Calculations on monoclinic In$_{2}$GaAsPSb (Pm) (superlattice with a 1 + 1 repeat) with PET-OMat-S (machine-learned potential) yield a bulk modulus K of 47 GPa.
Calculations on trigonal V$_{3}$Mn$_{3}$SnPb (P3m1) (superlattice with a 2 + 2 repeat) with PET-OMat-S (machine-learned potential) yield a bulk modulus K of 99 GPa.
Calculations on YScAlN3 (P2/c) (2 + 2 superlattice) with PET-OMAD-S (machine-learned potential) yield a bulk modulus K of 190 GPa.
With PET-OMat-S (machine-learned potential), we obtain for trigonal TiNbC (P3m1) a bulk modulus K of 167 GPa.
With PET-OMat-S (machine-learned potential), we obtain for monoclinic CoNiAgCuSn$_{4}$ (P2/m) (superlattice with a 1 + 1 repeat) a bulk modulus K of 85 GPa.
With MACE-MPA-0 (machine-learned potential), we obtain for monoclinic Co$_{4}$NiCu$_{3}$ (P2) a bulk modulus K of 177 GPa.
With PET-OMat-S (machine-learned potential), we obtain for CoPd2Ni2 (R3m) a bulk modulus K of 181 GPa.
With PET-OMat-S (machine-learned potential), we obtain for ZrHf2PdSi4 (Pm) a bulk modulus K of 123 GPa.